According to Stillinger-Weber (force field), orthorhombic ordered Cd0.5Zn0.5Se0.5Te0.5 (Pmm2) (-2% biaxial strain in the (001) plane) has an E_strained − E_unstrained of 5.475 meV atom⁻¹ and an average of the two in-plane principal stresses (tension taken as positive) of -1.622 GPa.

At the DFT-LDA level, monoclinic PtZrS4 (P2/m) (-1.5% uniaxial strain along [010]) (remark: doubtful: it includes the strain energy of another functional's geometry) shows an E_strained − E_unstrained of 0.093 meV atom⁻¹.